We ran PBEsol on rhombohedral LaBiAl₂O₆ (R32) ((0001)-plane biaxial strain: +1%) and found that its calculated minimum vertical band gap is 2.718 eV.